{"formula": "cubic ZnCuHfMg", "sg": "F4̄3m, cubic", "xc": "DFT-PBEsol", "density of states within about 0.2 eV of the Fermi level [states/eV per atom]": 0.399, "mean Fermi velocity [10⁵ m/s]": 6.274, "shear modulus (Hill average) [GPa]": 54.94, "Young's modulus (Hill average) [GPa]": 140.5, "elastic constant C11 [GPa]": 149.4, "elastic constant C12 [GPa]": 83.99}
{"formula": "TiNbSiGe", "sg": "Pmm2", "xc": "r²SCAN-L", "density of states within about 0.2 eV of the Fermi level [states/eV per atom]": 0.613, "mean Fermi velocity [10⁵ m/s]": 4.459}